r2SCAN predicts that V2Mo2Al3 (#166) has a shear modulus of 62.3 GPa, a Young's modulus of 168 GPa, a Poisson ratio of 0.35, a density of 6.15 g/cm³, a hydrostatic bulk modulus of 181 GPa and a universal anisotropy index of 1.9.
r2SCAN predicts that TiMn2B4 (#71) has a shear modulus of 220 GPa, a Young's modulus of 506 GPa, a Poisson ratio of 0.15, a density of 5.61 g/cm³, a hydrostatic bulk modulus of 238 GPa and a universal anisotropy index of 0.11.
r2SCAN predicts that CuPd4Se8 (#216) has a shear modulus of 21.5 GPa, a Young's modulus of 57.6 GPa, a Poisson ratio of 0.34, a density of 6.59 g/cm³, a hydrostatic bulk modulus of 59.7 GPa and a universal anisotropy index of 0.51.
r2SCAN predicts that SrNiIO6 (#5) has a shear modulus of 48.1 GPa, a Young's modulus of 125 GPa, a Poisson ratio of 0.30, a density of 5.07 g/cm³, a hydrostatic bulk modulus of 97.7 GPa and a universal anisotropy index of 0.97.
r2SCAN+U gives KMn(CO3)F (#188) a shear modulus of 20.5 GPa, a Young's modulus of 54.4 GPa, a Poisson ratio of 0.33, a density of 3.00 g/cm³, a hydrostatic bulk modulus of 51.9 GPa and a universal anisotropy index of 0.36.
r2SCAN+U gives Mg2FeTaO6 (#11) a shear modulus of 95.4 GPa, a Young's modulus of 244 GPa, a Poisson ratio of 0.28, a density of 6.11 g/cm³, a hydrostatic bulk modulus of 183 GPa and a universal anisotropy index of 0.13.
r2SCAN predicts that CeOsSi3 (I4mm) has a shear modulus of 71.4 GPa, a Young's modulus of 179 GPa, a Poisson ratio of 0.26, a density of 7.77 g/cm³, a hydrostatic bulk modulus of 122 GPa and a universal anisotropy index of 0.05.
r2SCAN predicts that Sc2VRu5B2 (#127) has a shear modulus of 114 GPa, a Young's modulus of 295 GPa, a Poisson ratio of 0.29, a density of 8.54 g/cm³, a hydrostatic bulk modulus of 239 GPa and a universal anisotropy index of 0.12.
r2SCAN predicts that Y2Mn12P7 (P-6) has a shear modulus of 77.3 GPa, a Young's modulus of 180 GPa, a Poisson ratio of 0.16, a density of 5.90 g/cm³, a hydrostatic bulk modulus of 88.2 GPa and a universal anisotropy index of 0.05.
r2SCAN predicts that CaPtAl (Pbcm) has a shear modulus of 33.9 GPa, a Young's modulus of 88.9 GPa, a Poisson ratio of 0.31, a density of 6.98 g/cm³, a hydrostatic bulk modulus of 75.6 GPa and a universal anisotropy index of 1.1.
r2SCAN+U gives Ba3Fe2TeO9 (#186) a shear modulus of 58.3 GPa, a Young's modulus of 151 GPa, a Poisson ratio of 0.29, a density of 6.40 g/cm³, a hydrostatic bulk modulus of 122 GPa and a universal anisotropy index of 0.38.
r2SCAN+U gives Ca3Mo2Si3O12 (#230) a shear modulus of 70.0 GPa, a Young's modulus of 181 GPa, a Poisson ratio of 0.29, a density of 4.21 g/cm³, a hydrostatic bulk modulus of 146 GPa and a universal anisotropy index of 0.27.
r2SCAN+rVV10 gives HIO3 (P212121) a shear modulus of 21.2 GPa, a Young's modulus of 51.3 GPa, a Poisson ratio of 0.21, a density of 4.89 g/cm³, a hydrostatic bulk modulus of 28.4 GPa and a universal anisotropy index of 0.36. As measured, HIO3 (P212121) has a density of 4.63 g/cm³ (α).
r2SCAN predicts that V6Ge2P (#189) has a shear modulus of 83.2 GPa, a Young's modulus of 203 GPa, a Poisson ratio of 0.22, a density of 6.51 g/cm³, a hydrostatic bulk modulus of 122 GPa and a universal anisotropy index of 0.18.
r2SCAN predicts that Ge2ON2 (Cc) has a shear modulus of 66.9 GPa, a Young's modulus of 166 GPa, a Poisson ratio of 0.24, a density of 4.74 g/cm³, a hydrostatic bulk modulus of 101 GPa and a universal anisotropy index of 0.61.
r2SCAN+rVV10 gives C14H6Dy2K2O18 (P-1) a shear modulus of 17.6 GPa, a Young's modulus of 45.6 GPa, a Poisson ratio of 0.30, a density of 3.01 g/cm³, a hydrostatic bulk modulus of 34.4 GPa and a universal anisotropy index of 2.3.
r2SCAN gives NiRh2Sn4 (#166) a shear modulus of 45.5 GPa, a Young's modulus of 121 GPa, a Poisson ratio of 0.33, a density of 8.99 g/cm³, a hydrostatic bulk modulus of 122 GPa and a universal anisotropy index of 0.98.
r2SCAN+U predicts that SrZnMn(PO4)2 (P-1) has a shear modulus of 39.3 GPa, a Young's modulus of 102 GPa, a Poisson ratio of 0.30, a density of 4.16 g/cm³, a hydrostatic bulk modulus of 81.4 GPa and a universal anisotropy index of 0.66.
r2SCAN gives Mn3FeSi4 (R3) a shear modulus of 113 GPa, a Young's modulus of 282 GPa, a Poisson ratio of 0.25, a density of 5.96 g/cm³, a hydrostatic bulk modulus of 191 GPa and a universal anisotropy index of 0.10.
r2SCAN gives La2PdN2 (I4/mmm) a shear modulus of 52.4 GPa, a Young's modulus of 137 GPa, a Poisson ratio of 0.30, a density of 7.65 g/cm³, a hydrostatic bulk modulus of 116 GPa and a universal anisotropy index of 0.66.
r2SCAN gives Ca2ZnN2 (C2/m) a shear modulus of 33.4 GPa, a Young's modulus of 86.0 GPa, a Poisson ratio of 0.29, a density of 3.53 g/cm³, a hydrostatic bulk modulus of 61.5 GPa and a universal anisotropy index of 1.7.
r2SCAN gives Y2Rh4Pt2B (#139) a shear modulus of 77.6 GPa, a Young's modulus of 205 GPa, a Poisson ratio of 0.32, a density of 11.8 g/cm³, a hydrostatic bulk modulus of 192 GPa and a universal anisotropy index of 0.09.
r2SCAN predicts that ScNiCuIn (#216) has a shear modulus of 53.0 GPa, a Young's modulus of 138 GPa, a Poisson ratio of 0.31, a density of 7.51 g/cm³, a hydrostatic bulk modulus of 120 GPa and a universal anisotropy index of 0.95.
r2SCAN+rVV10 predicts that Y3Zr2Sb3 (#193) has a shear modulus of 52.8 GPa, a Young's modulus of 132 GPa, a Poisson ratio of 0.25, a density of 6.76 g/cm³, a hydrostatic bulk modulus of 88.7 GPa and a universal anisotropy index of 0.27.